Computed values

According to r2SCAN+rVV10, the GaInI4(120) surface in Pnna (remark: perhaps lowered by a distortion) has a surface energy σ of 0.2 J m⁻².